Calculated properties

| compound | space group | case | functional | remark | electron affinity [eV] |
|---|---|---|---|---|---|
| InAl2GaAs3Sb | Cm | (010) surface, 4.2 Å film | r2SCAN meta-GGA | - | 3.58 |
| Ga$_2$AsSb(11$\bar{2}$0) surface | P3m1 | thickness t = 8.3 Å | r²SCAN+rVV10 | - | 3.88 |
| CuPt-ordered InAlP2 | R3m | (11-20) surface, 8.1 Å film | HSE06@PBE | - | 3.77 |
| MoWSSe$_3$ | Pmn2$_1$ | free-standing 2D crystal, 2 layers thick | DFT-LDA | doubtful | 3.98 |